DFT results

## In2PdSe6Si (P-1)
r2SCAN+rVV10 results
computed energy gap: 0.6 eV

## CaVSi2O6 (C2/c)
r2SCAN+U results
magnetic moment: 0.0 μB/atom

## CoPd5In9 (P31m)
DFT (r2SCAN) results
magnetic moment: 0.0 μB/atom

## (11-20) BTa3 surface (R-3c)
DFT (r2SCAN) results
surface formation energy: 2.6 J m-2

## (321) BeNb6Sn surface (Pm-3)
DFT (r2SCAN) results
electron work function: 4.0 eV

## AlCMn3 (Pm-3m)
DFT (PBEsol) results
maximum local magnetic moment: 1.09 μ_B
saturation magnetic polarisation J_s: 0.81 T
modulus of the electron spin polarization P(E_F): 37 %
energy advantage of parallel spin alignment over the best alternative arrangement: 23 meV per magnetic atom
measured: ordered moment = 1.25 μB (perovskite type, for Mn), saturation moment per atom = 0.75 μB (cubic perovskite)

## Ag2MnSSe3 (P2_1)
r2SCAN+rVV10 results
D_calc: 5.89 g/cm3
energy relative to the most stable decomposition products: 163 meV atom⁻¹
cohesive energy: 3.22 eV/atom

## H7Li10Rh2 (P-3m1)
DFT (r2SCAN) results
remark: the crystal is unstable
reaction energy for H2 evolution: 1.74 eV per molecule